Computed values

Crystal	Symmetry	System	Functional	Quadrupole splitting (Ir) [mm/s]	Field gradient Vzz (Ir) [×10²¹ V/m²]	Field gradient's asymmetry (Ir)
CaMgIrSn	Cmc21	193Ir Mössbauer spectrum	r²SCAN	3.48	22.6	0.02